formula; space group; method; remark; energy relative to the composition-weighted average of Na2S and Na2Se in their Fm-3m forms [meV atom⁻¹]
ordered Na2Se0.75S0.25; Pm-3m; PBEsol+D3(BJ); doubtful: it includes the strain energy of another functional's geometry; 2.827